Simulation summary

When YZrP2 [P4/mmm] is calculated with DFT (PBEsol), the bulk modulus is 118 GPa.